{"compound": "2H-molybdenum diselenide", "system": "titanium in an interstitial position (Ti_i)", "method": "r2SCAN+rVV10", "titanium Bader net charge at a total defect charge of +2 [e]": 1.42, "titanium Bader net charge at a total defect charge of +1 [e]": 1.29}
{"compound": "bare anatase TiO2(101)", "system": "top Ti atom (originally bonded to 5 O) carrying 1 CH3COO (the surface has 1 H on its O atoms), cell area 1.55 nm²", "method": "r2SCAN+rVV10", "atoms-in-molecules (AIM) Bader charge of Ti [e]": 2.35, "total Bader charge of the ligands [e]": -0.64, "outward shift of the Ti atom [Å]": 0.22, "shortest bond distance from the Ti atom to the surface [Å]": 1.82, "number of bonds still linking the Ti atom to the surface": 5}